Calculated properties

(101) surface of α-cristobalite SiO₂ with 4.9 Q³ silanols/nm², band of the Si-O stretch of OH bonded to Hf and Si (mixed with the torsion of OH bonded to Si; 2 modes per cell) at the reacting site before the step Hf-O-H* + SiH3(NiPr2) → Hf-O-SiH3* + HNiPr2 (earlier: HfCl4 binds at O-H and loses Cl as HCl, then H2O replaces the grafted group's Cl with OH, releasing HCl (three times)), slab model with a cell area of 1.6 nm² | rev-vdW-DF2 (remark: not checked against measurements) | out-of-plane IR intensity per cell 41 km/mol